Computed values

Q: What does r2SCAN give for Al1 Tc3 W2 in P4/mmm?
A: The volume per atom is 14.8 A^3/atom.

Task: estimate the r2SCAN+rVV10 result for In2SeS in P-6m2.
Answer: ΔHf -0.67 eV per atom

Q: What does HSE06 give for Mg1 O2 Zn1 in R-3m?
A: The magnetization M is 0.00 μ_B/atom.

Task: estimate the r2SCAN result for double perovskite Sr2MgOsO6.
Answer: magnetization M 0.20 μ_B/atom

Task: estimate the HSE06, on the structure from r2SCAN+U result for Al1 O3 V1 in R-3.
Answer: high-frequency dielectric constant 4.22

Task: estimate the HSE06 result for Ba3InN in C2/m.
Answer: calculated energy band gap 0.00 eV

Q: What does r2SCAN give for the (201) surface of Nb6AlSn in Pm-3?
A: The work function φ is 4.00 eV.

Task: estimate the r2SCAN result for Cl2 N1 Ti2 in P-3m1.
Answer: resistivity ρ at 300 K 33.2 μΩ-cm

Q: What does r2SCAN give for S8 V5 in C2/m?
A: The volume per atom is 17.4 A^3/atom.

Q: What does HSE06 give for As1 Cu1 O4 in C2/c?
A: The calculated direct band gap is 2.72 eV.

Q: What does r2SCAN+U give for a (110)-oriented surface of Cu1 Gd3 O6 in P-1?
A: The surface formation energy is 1.08 J/m^2.

Task: estimate the HSE06 result for N6 Si1 Sr7 in Pbcn.
Answer: calculated energy band gap 2.20 eV

Task: estimate the r2SCAN result for Se3 Te1 Zn4 in R3m.
Answer: ΔHf -0.76 eV per atom

Q: What does optB86b-vdW give for Sn3 Te4 in R-3m?
A: The volume per atom is 32.0 A^3/atom.

Q: What does r2SCAN+rVV10 give for Ag2 Cs2 Hf1 S4 in P42/mcm?
A: The bulk modulus K is 29 GPa.

Task: estimate the r2SCAN result for a (21-30)-oriented surface of B1 Hf5 Sn3 in P63/mcm.
Answer: work function φ 4.41 eV